Computed values

When the gas-phase reaction GaMe2(NEtMe) → GaMe2(NHMe) + C2H4 is calculated with PBE0-D3(BJ) (remark: not checked against measurements), the ΔH‡_298K for a single step is 276.2 kJ/mol and the entropy change from reactants to transition state at 298 K and 1 bar, one step is 2 J/(mol K). When a Cl atom (in Cl4Ta; bonded to Ta; one of 3 alike) of reacted TaCl5 (split into Cl4Ta (on Si) and Cl (on Si)) on clean Si(100)-p(2×2) with buckled dimers (surface coverage 0.85 nm⁻²) is calculated with HSE06 ΔSCF on r²SCAN+rVV10 geometries (remark: its lab check passed, but had no case like this; other products may be lower; less sure, as electrons probably drifted into a level that the hole pulls down), the E_B(Cl 2p3/2) (adsorbate-free surface E_vac = 0, calibrated to one experimental line) is 204.22 eV. When a lanthanum atom occupying a hafnium lattice site complexed with the oxygen vacancy (LaHf–VO) in monoclinic HfO2 (P21/c) (O site, CN = 3 (Hf), d_avg = 2.08 Å, M = 1 μB (q = 0), 0 μB (q = -1)) is calculated with HISS (remark: the host also self-traps holes; such values missed their lab check), the vertical emission energy for radiative capture of a hole by the defect in charge state -1 is 4.23 eV and the vertical photoionization energy for hole emission from charge state 0 is 6.23 eV. We ran ωB97M-V//ωB97X-D3(BJ) on the reaction CH2ClBr⁺(g) → CH2Br⁺(g) + Cl(g) (remark: not checked against measurements) and found that its energy of dissociation at 0 K is 1.52 eV. When the elementary step NH3* → NH2* + H* on Rh(111) precovered with 1.9 cyclopentadienyl groups per nm² (A = 1.57 nm²) is calculated with rev-vdW-DF2 (remark: this method missed its lab check on clean surfaces' barriers; the clean surface's cell may differ in width), the E_TS(covered) − E_TS(clean), both relative to the gas phase is 0.15 eV. We ran r²SCAN+rVV10 on the etch step CHF3(g) → CHF2 (near the surface, with no covalent bond to it) + F (on 1 Ni) (CHF3 breaking its C-F bond) on unpassivated NiO(100) surface (cell area 1.38 nm²) (remark: not checked against measurements; its electronic state is in doubt; no Hubbard U) and found that its reaction energy relative to the separated reactants is 1.67 eV. We ran r²SCAN+rVV10 on W(CO)6(ads) on clean Co(0001) (molecular adsorbate, areal density 1.19 nm⁻²) (remark: at best metastable, as a reacted form is lower in r2SCAN+rVV10) and found that its net Bader charge of the adsorbate is -1.21 e, its change in work function on adsorption (ΔΦ) is 0.28 eV and its modulus of the adsorbate's Hirshfeld-projected spin magnetic moment is 0.41 μ_B. When an O atom (bonded to 1 In and 3 Zn at 1.88 to 2.09 Å) in a-InZnO (In:Zn = 1:2) (non-defective cell, melt-quench realization 2) is calculated with HSE06 on r²SCAN geometries (remark: such values missed their lab check; a learned potential made the glass), the electric quadrupole coupling constant C_Q of the O-17 nucleus is 2.38 MHz. When the aqueous cleavage of the Si-Si bond of SiH2(SiH3)-SiH3 (a cluster model of silicon) by OH⁻ with N(CH3)4⁺ (3 further explicit waters, etchant at 1 mol/L, its parts already together, associative path) is calculated with ωB97M-V/SMD//B3LYP-D4 (remark: this method missed its lab check), the electronic energy of the pre-reaction complex with respect to the separated reactants is -22.6 kJ/mol, the relative electronic energy of TS1 (Si–O bond forming, separated reactants = 0) is -20.8 kJ/mol, the electronic energy of the first intermediate (adduct) relative to the separated reactants is -35.4 kJ/mol, the ΔE_elec of INT2 (bond broken, new group on the center) vs. separated reactants is -24.9 kJ/mol, the relative electronic energy of TS3 (H transfer, separated reactants set to zero) is -17.5 kJ/mol and the electronic energy of the product complex relative to the isolated reactants is -122.3 kJ/mol. We ran rev-vdW-DF2//r²SCAN+rVV10 on the reaction Sn(CF3COO)2* + CF3COOH(g) → Sn(CF3COO)3* + H* (on O) at a top Sn atom (originally bonded to 5 O) on adsorbate-free rutile-type SnO2(110) (cell area 1.29 nm²) (remark: not checked against measurements; a state may be metastable; sensitive to the slab's thickness) and found that its reaction energy of ligand uptake is -1.26 eV. We ran scalar-relativistic CCSD(T) on the isolated neutral S–Nb diatomic system (spin treatment: unrestricted, state: lowest found) (remark: unlike r2SCAN's) and found that its N↑ − N↓ at 0.3 Å separation is 1, its N↑ − N↓ at 0.35 Å separation is 1 and its N↑ − N↓ at 1.2 Å separation is 3. When SiH4 (solid) (molecular crystal, space group P212121, 4 formula units per primitive cell, hypothetical packing copied from the Ge analogue) is calculated with rev-vdW-DF2 (remark: the crystal has an imaginary mode), the density is 0.815 g/cm³, the lattice constant along the shortest cell axis is 4.523 angstrom, the intermediate unit cell dimension is 7.209 angstrom and the largest lattice constant is 8.024 angstrom.